rev-vdW-DF2 on r2SCAN+rVV10 geometries run on one Sc atom on suspended single-layer h-BN with a double vacancy (remark: not checked against measurements; leaving the opening costs more) finished: through-sheet diffusion barrier from where the atom lands = 0.99 eV
RPBE on r2SCAN+rVV10 geometries run on one W atom on suspended single-layer h-BN with a double vacancy (remark: not checked against measurements; assumes that the spin changes freely; leaving the opening costs more) finished: through-sheet diffusion barrier from where the atom lands = 0.94 eV
rev-vdW-DF2 on r2SCAN+rVV10 geometries run on single Ca atom on defective monolayer h-BN (free-standing, single B vacancy) (remark: not checked against measurements; leaving the opening costs more) finished: through-sheet diffusion barrier from where the atom lands = 3.21 eV
RPBE on r2SCAN+rVV10 geometries run on single Sn atom on free-standing ML 1H-MoTe2 with one empty Te column (remark: not checked against measurements; leaving the opening costs more) finished: through-sheet diffusion barrier from where the atom lands = 0.62 eV
HSE06+rVV10 on r2SCAN+rVV10 geometries run on one K atom on free-standing monolayer 1T-PtS2 with one S vacancy in the upper face (remark: not checked against measurements) finished: activation energy for passing through the sheet from above, starting from the landing site = 5.16 eV, activation energy for passing through the sheet from below, starting from the landing site = 5.03 eV
rev-vdW-DF2 on r2SCAN+rVV10 geometries run on isolated Mo atom on unsupported graphene with a carbon divacancy (remark: not checked against measurements; leaving the opening costs more) finished: through-sheet diffusion barrier from where the atom lands = 1.73 eV
RPBE on r2SCAN+rVV10 geometries run on single W adatom on a free-standing pristine hexagonal SiO2 bilayer (remark: not checked against measurements; the top is a crossing of two electronic states; a lower site may be missing; a trap on the path costs more to leave; assumes that the spin changes freely) finished: through-sheet diffusion barrier from where the atom lands = 1.86 eV
r2SCAN+rVV10 run on one Fe atom on free-standing graphene with a trivacancy (remark: not checked against measurements; the atom falls into the opening, which then holds it; leaving the opening costs more) finished: through-sheet diffusion barrier from where the atom lands = 0.00 eV
r2SCAN+rVV10 run on Zr single atom on pristine 1H-phase MoSe2 monolayer, free-standing (remark: not checked against measurements; a trap on the path costs more to leave; assumes that the spin changes freely) finished: through-sheet diffusion barrier from where the atom lands = 0.41 eV
HSE06+rVV10 on r2SCAN+rVV10 geometries run on single V atom on bicrystalline freestanding monolayer h-BN, 21.8° tilt boundary, 5-7 ring structure with B-B bonds (remark: not checked against measurements; assumes that the spin changes freely) finished: activation energy for passing through the sheet from above, starting from the landing site = 2.56 eV, activation energy for passing through the sheet from below, starting from the landing site = 2.45 eV
r2SCAN+rVV10 run on one Sr atom on free-standing monolayer h-BN with a four-atom hole (one B and its three neighbours) (remark: not checked against measurements) finished: through-sheet diffusion barrier from where the atom lands = 1.51 eV
rev-vdW-DF2 on r2SCAN+rVV10 geometries run on isolated Sr atom on free-standing Stone-Wales-defected graphene (remark: not checked against measurements) finished: through-sheet diffusion barrier from where the atom lands = 9.99 eV